Calculated properties

According to r²SCAN + T-matrix and Boltzmann transport, interstitial B in ZnInGaO4 (space group R3m) (ordered model, charge +3, no free-carrier scattering, 1e20 defects/cm³) (remark: this method missed its lab check on dopants that give free carriers; the defect's scattering is probably a little low; the real, disordered material conducts heat much less well) has a mean phonon-defect scattering rate at 0.5 THz (force-constant perturbation only) of 0.21 ns⁻¹, a mean phonon-defect scattering rate at 1 THz (force-constant perturbation only) of 4.7 ns⁻¹, a mean phonon-defect scattering rate at 1.5 THz (force-constant perturbation only) of 50 ns⁻¹, a mean phonon-defect scattering rate at 2 THz (force-constant perturbation only) of 190 ns⁻¹, a mean phonon-defect scattering rate at 3 THz (force-constant perturbation only) of 120 ns⁻¹ and a mean phonon-defect scattering rate at 4 THz (force-constant perturbation only) of 130 ns⁻¹.